1. fcc Rh symmetric tilt Σ5 (310)/[001] GB with Cl solute, one solute atom per 0.91 nm²: PBEsol (remark: only its sign in r2SCAN was checked against measurements) free-surface minus interface segregation energy per solute atom (Rice-Wang, negative = embrittling), with the most stable site on either fracture surface -3.81 eV
2. amorphous TiO2 with 4.1 OH per nm², reaction [C5H13O2Si]* + Ru(tmm)(CO)3 → [C5H13O2Si]Ru(tmm)(CO)2* + CO (Ru(tmm)(CO)3 = tricarbonyl(trimethylenemethane)ruthenium) at a full inhibitor layer of trimethoxy(propyl)silane (bound by Si(nPr)(OMe)3 + H* → SiC5H13O2* + CH4O; 2.0 per nm²), less one molecule per cell,, 1.46 nm² cell, gas at 10 Pa: transition-state theory on optB88-vdW//r²SCAN+rVV10 (remark: not checked against measurements; one patch of a glass that a learned potential made; with estimated vibrations) log10[k(250 °C)/s⁻¹] for the adsorbed precursor state reacting -7.6
3. the gas-phase dissociative electron attachment e⁻ + GaH2(NHMe) → GaH2 + NHMe⁻: B2GP-PLYP-D3(BJ)//ωB97X-D3(BJ) (remark: not checked against measurements) thermochemical onset at 0 K 3.38 eV
4. a-Al2O3 with a surface OH coverage of 7.2 per nm², reaction Mo(CO)6 → Mo(CO)5* + CO at a full inhibitor layer of hexafluoroacetylacetone (enol) (bound by Hhfac + OH* → C5HO2F6* + H2O; 2.7 per nm²), 1.11 nm² cell: rev-vdW-DF2//r²SCAN+rVV10 (remark: not checked against measurements; from a constrained structure, not a true saddle; one patch of a glass that a learned potential made; the slab has a lower form) transition-state energy relative to the separated reactants 6.74 eV, activation barrier relative to the adsorbed state 7.14 eV
5. hydroxylated monoclinic HfO2(-111), with 2.3 terminal OH and 2.3 bridging OH per nm², band of the Mo-C stretch of C bonded to Mo and O (one mode per cell) at the reacting site after the step Mo(CO)6 → Mo(CO)5* + CO, 1.3 nm² cell: PBEsol (remark: not checked against measurements; the product may have lower forms) IR band intensity per simulation cell (electric field along the surface normal) 2.1 km/mol
6. one He atom on free-standing monolayer 1T-HfS2 with one S vacancy in the upper face, at the transition state for passing through: r²SCAN+rVV10 height above the sheet's mid-plane -1.05 Å, lateral distance d_lat to the centre of the defect 0.00 Å, net atomic charge of He from Bader analysis -0.09 e, d_min(guest He–sheet S) 2.27 Å, d_min(guest He–sheet Hf) 2.56 Å, pore widening, taken as the average in-plane shift of the nearest atoms away from the guest 0.01 Å
7. aqueous cleavage of the In-O bond of In(OH)2(H2O)-OIn(OH)2(H2O) (a cluster model of In2O3) by oxalic acid, 3 further explicit waters, etchant at 1 mol/L, a path on which the metal first binds the new group: ωB97M-V/SMD//B3LYP-D4 (remark: this method missed its lab check; includes the metal's uptake of water; the metal may hold too few waters; forms with a further bridge, which can be much lower, were left out) ΔEel(separated reactants → reactant complex) -174.0 kJ mol⁻¹, ΔE_elec of TS1 (In-O formation) vs. separated reactants -133.0 kJ mol⁻¹, Eel(INT1, bond intact, new non-water group on the metal) − Eel(separated reactants) -198.1 kJ mol⁻¹, TS2 electronic energy referenced to the free reactants (In-O bond-forming step) -169.4 kJ mol⁻¹, electronic energy, with respect to the isolated reactants, of the second intermediate with the bond unbroken and a new group other than H2O bound to the metal centre -223.5 kJ mol⁻¹, electronic energy of the post-reaction complex with respect to the separated reactants -176.3 kJ mol⁻¹
8. CNH2/Ru(10-11) adsorption system: rev-vdW-DF2 (remark: this method missed its lab check) ΔEf (vs. CH4(g), NH3(g), H2(g)) 0.24 eV
9. gaseous Mo(C4H6)(CO)2, name: (butadiene)dicarbonylmolybdenum: ωB97M-V without VV10//ωB97X-D3(BJ) μ_tot 3.44 D
10. bare molybdenum(110), 1,3-diisopropylimidazol-2-ylidene adsorbed, 1.12 nm² cell, gas at 10 Pa: transition-state theory on r²SCAN+rVV10 common logarithm of the fraction of sites occupied by the intact molecule at equilibrium at 250 °C, disregarding reactions 0.0
11. metathesis reaction SiHCl3 + SiH2I2 → SiCl3I + SiH3I in the gas phase: ωB97M-V//ωB97X-D3(BJ) (remark: not checked against measurements) ΔH‡(298 K) relative to separated reactants on the singlet surface 199.9 kJ mol⁻¹
12. substitutional tin on an ruthenium site in a-Ru37Ta37N26, mean over sites: RPBE on r²SCAN geometries (remark: not checked against measurements; a learned potential made the glass; only 1 site gave a value; sites were chosen for an easy hop of the host's atom) energy gained on bringing a Ru vacancy from far away to a neighbouring site -0.26 eV